Computed values

formula & symmetry & functional & result \\
\hline
La$_{2}$PdSn$_{6}$ & Amm2 & r2SCAN meta-GGA & La 5d partial density of states at the Fermi level per eV per La atom 0.40; La 4f partial density of states at the Fermi level per eV per La atom 0.064; Pd 4d partial density of states at the Fermi level per eV per Pd atom 0.11; Sn 5s partial density of states at the Fermi level per eV per Sn atom 0.030; Sn 5p partial density of states at the Fermi level per eV per Sn atom 0.20 \\
KCuNiSe$_{3}$ & P2$_{1}$/m & r2SCAN meta-GGA & calculated VBM–CBM gap 0.00 eV \\
Ti3Sn & Cmcm & r2SCAN meta-GGA & average QTAIM charge of Ti 0.58 e; average QTAIM charge of Sn -1.74 e \\
Pt$_{3}$CuZn$_{2}$ & P4/mmm & r2SCAN meta-GGA & ΔH$_{f}$ -0.49 eV atom⁻¹ \\